Task: estimate the r2SCAN result for MgCoRuGe (F-43m).
Answer: permittivity at 633 nm (ε1) -3.0 and permittivity at 633 nm (ε2) 19

Q: What does r2SCAN give for LaPt2Ga2 (P4/nmm)?
A: The permittivity at 633 nm (ε1) is -6.0 and the permittivity at 633 nm (ε2) is 13.

Task: estimate the r2SCAN result for Sc6AsP5 (C2/m).
Answer: permittivity at 633 nm (ε1) 8.1 and permittivity at 633 nm (ε2) 14

Task: estimate the r2SCAN result for TlNi2S2 (I4/mmm).
Answer: permittivity at 633 nm (ε1) 5.7 and permittivity at 633 nm (ε2) 8.2